Computed values

Q: What does r2SCAN+U+rVV10 shifted to the HSE06 gap give for YInVCl6 [P-31c, #163]?
A: The refractive index at long wavelengths is 1.84, the electronic permittivity is 3.38, the refractive index at 589 nm is 1.89, the birefringence at long wavelengths is 0.003, the birefringence at 589 nm is 0.005 and the Abbe number is 23.

Q: What does r2SCAN meta-GGA give for TiW4Cr [C2/m, #12]?
A: The magnetic moment is 0.00 μB/atom.

Task: estimate the r2SCAN meta-GGA result for Li4GeRuO6 [C2, #5].
Answer: formation energy -1.91 eV/atom

Task: estimate the r2SCAN+rVV10 result for C8H16CuIN4S2 [C2/c, #15].
Answer: energy above hull 149 meV/atom, cohesive energy 4.21 eV/atom, density 2.08 g/cm³ and formation energy with spin-orbit coupling -0.148 eV/atom

Q: What does r2SCAN+rVV10 shifted to the HSE06 gap give for Rb2Gd2TeS3 [P3m1, #156]?
A: The refractive index at 589 nm (across c) is 2.64 and the refractive index at 589 nm (along c) is 2.37.

Q: What does r2SCAN meta-GGA give for HfTi2NiRh2Al3 [Amm2, #38]?
A: The elastic constant (C44) is 75.4 GPa, the elastic constant (C55) is 99.5 GPa and the elastic constant (C66) is 93.0 GPa.

Task: estimate the r2SCAN meta-GGA result for Cs2TlRuF6 [Fm-3m, #225].
Answer: magnetisation 0.058 T

Q: What does r2SCAN meta-GGA give for TiCuIn [Cmcm, #63]?
A: The log moment slope with log volume is 7.88 and the hydrostatic bulk modulus is 108 GPa.

Task: estimate the r2SCAN meta-GGA result for TbNi4Si [Cmmm, #65].
Answer: elastic constant (C44) 62.6 GPa, elastic constant (C55) 92.6 GPa and elastic constant (C66) 64.7 GPa

Q: What does r2SCAN+rVV10 give for AgSc5Se8 [F-43m]?
A: The bulk over shear modulus is 3.78, the longitudinal sound speed is 4.44 km/s, the transverse sound speed is 1.96 km/s, the mean sound speed is 2.22 km/s, the Debye temperature is 226 K and the minimum lattice thermal conductivity is 0.54 W/(m K).

Q: What does r2SCAN meta-GGA give for NiIrCuSn [F-43m, #216]?
A: The states at the Fermi level is 0.56 per eV per atom.

Q: What does r2SCAN+rVV10 shifted to the HSE06 gap give for C13H16N2O2 [Cc, #9]?
A: The refractive index at 589 nm (at 36° from a) is 1.75, the refractive index at 589 nm (along b) is 1.83 and the refractive index at 589 nm (at 23° from c) is 1.83.

Task: estimate the r2SCAN+rVV10 result for C14H11CdClN4S [P-1, #2].
Answer: nearest neighbours (C–H) 1.07 Å, nearest neighbours (C–N) 1.17 Å, nearest neighbours (C–S) 1.63 Å, nearest neighbours (Cd–N) 2.28 Å and nearest neighbours (Cd–Cl) 2.59 Å

Task: estimate the r2SCAN+rVV10 shifted to the HSE06 gap result for CsCeS2 [R-3m, #166].
Answer: refractive index at long wavelengths 2.01, electronic permittivity 4.05, refractive index at 589 nm 2.07, birefringence at long wavelengths 0.072, birefringence at 589 nm 0.086 and Abbe number 20

Task: estimate the r2SCAN meta-GGA result for Sc6RhAg5 [Cmmm].
Answer: absorption of a small sphere in water (400 to 700 nm) 26 μm²/μm³ and absorption of a small sphere in water (700 to 1350 nm) 9.1 μm²/μm³

Task: estimate the r2SCAN meta-GGA result for K2Cu2US4 [C2/m, #12].
Answer: electron effective mass 15.00 m_e